| Crystal | System | Theory | Remark | Isotropic Mo-95 hyperfine coupling of the atom with the most spin (charge state -1) [MHz] |
|---|---|---|---|---|
| interstitial O near the interface of amorphous HfO2 on monolayer MoS2 | 0.1 Å into the monolayer MoS2 from interface 1, bonded to 1 S at charge 0, bonded to 1 H + 1 Hf at charge -2 | HSE06+D3(BJ) | one site in one model; this method missed its lab check | 18.7 |